Formula  Symmetry  Method  Result
Co2LaSb2  I4/mmm  r2SCAN  size of the spin moment per cobalt atom with spin-orbit interaction included 1.10 μ_B
K2CoWO10P2  P4_12_12  r2SCAN+U  size of the spin moment per cobalt atom with spin-orbit interaction included 2.62 μ_B
Tl2Cu3AcF12  R-3m  r2SCAN  size of the spin moment per copper atom with spin-orbit interaction included 0.94 μ_B; total spin moment (SOC included) 3.99 μB per formula unit
AuGdSrSe3  Cmcm  r2SCAN+rVV10  size of the spin moment per gadolinium atom with spin-orbit interaction included 6.96 μ_B
Mo2PuRbO8  P-3m1  r2SCAN+U  size of the spin moment per plutonium atom with spin-orbit interaction included 4.21 μ_B; total spin moment (SOC included) 4.86 μB per formula unit
PaHgSrBr6  P-31c  r2SCAN+rVV10  size of the spin moment per protactinium atom with spin-orbit interaction included 0.90 μ_B; total spin moment (SOC included) 0.94 μB per formula unit
Ta2FeCa2O8  C2/c  r2SCAN+U  size of the spin moment per iron atom with spin-orbit interaction included 3.42 μ_B; total spin moment (SOC included) 4.00 μB per formula unit
PtNiGd2O6  P2_1/c  r2SCAN+U  size of the spin moment per gadolinium atom with spin-orbit interaction included 6.82 μ_B; size of the spin moment per nickel atom with spin-orbit interaction included 1.66 μ_B; total spin moment (SOC included) 1.99 μB per formula unit